Simulation summary

According to PET-MAD-S 1.6 (machine-learned potential), Ti6IrAu (space group Pm-3, no. 200) has a bulk elastic modulus of 136 GPa.